a CuInP2S6-type monolayer of AgBiP2Se6 in its polar form (the polar form is taken with its dipole pointing up, doped by two symmetric gates, carriers at 300 K, atoms held fixed) was studied in PBEsol (remark: not checked against measurements; rough if the carriers fill a light pocket), where its electron chemical potential referenced to the valence band maximum (VBM) at a hole density p2D = 10×10¹³ cm⁻² equals -28 meV, its electron chemical potential referenced to the valence band maximum (VBM) at a hole density p2D = 3×10¹³ cm⁻² equals 19 meV, its electron chemical potential referenced to the valence band maximum (VBM) at a hole density p2D = 1×10¹³ cm⁻² equals 52 meV, its electron chemical potential referenced to the conduction band minimum (CBM) at n2D = 1×10¹³ cm⁻² equals 97 meV and its electron chemical potential referenced to the conduction band minimum (CBM) at n2D = 3×10¹³ cm⁻² equals 159 meV.